DFT results

compound  system  method  remark  result
hydroxylated monoclinic HfO2(-111), with 2.3 terminal OH and 2.3 bridging OH per nm²  Hf atom (in HfI3; bonded to 3 I, and to 3 O of the surface) of the adsorbed product of the step O-H* + HfI4 → O-HfI3* + HI, coverage 0.76 per nm²  r2SCAN+rVV10  the product may have lower forms  minimum bond distance r_min(Hf–I) 2.73 Å; longest Hf–I bond 3.07 Å; closest Hf–O contact distance to the surface 1.98 Å; maximum bond length r_max(Hf–O_surf) 2.10 Å; height h above the top non-H atom of the adsorbate-free slab 0.6 Å
Ir(111), with a quarter layer of O in fcc hollows (2×2)  Hf atom (in HfI3; bonded to 3 I, and to 2 O and 2 Ir of the surface) of reacted HfI4 (split into HfI3 (on Ir and O) and I (on Ir)), coverage 0.98 per nm²  r2SCAN+rVV10  other products may be lower  minimum bond distance r_min(Hf–I) 2.75 Å; longest Hf–I bond 2.99 Å; closest Hf–O contact distance to the surface 1.89 Å; maximum bond length r_max(Hf–O_surf) 2.18 Å; closest Hf–Ir contact distance to the surface 2.75 Å; maximum bond length r_max(Hf–Ir_surf) 3.50 Å